First-principles data

YF3(010), reaction Y* + 3 F* + Sn(acac)2(g) → Y vacancy + YF2(acac)(g) + SnF(acac)(g) at a top Y atom (originally bonded to 8 F), 1.66 nm² cell by RPBE//r2SCAN+rVV10 (remark: r2SCAN+rVV10 missed its lab check on which materials etch) → overall ΔE per removed atom 2.33 eV
an adlayer of CN on Si-terminated ZrSi2(021) (axes c < a < b), 0.92 nm² cell by optB88-vdW//rev-vdW-DF2 (remark: not checked against measurements; the surface itself rearranges; lies above a mixture of thinner and denser layers in rev-vdW-DF2) → adlayer formation energy per adsorbate at 7.6 nm⁻², from CH4(g), NH3(g) and H2(g) 2.23 eV, adlayer formation energy per adsorbate at 9.8 nm⁻², from CH4(g), NH3(g) and H2(g) 2.30 eV